{"formula": "an O vacancy with added F near the interface of amorphous Al2O3 on amorphous SiO2", "case": "2.1 Å into the amorphous Al2O3 from interface 1", "xc": "HISS", "remark": "one site in one model; includes a wider rearrangement of the stack; the same calculation in HSE06 missed its lab check", "Et − Ev (+1/-1), a-Al₂O₃ [eV]": 5.42}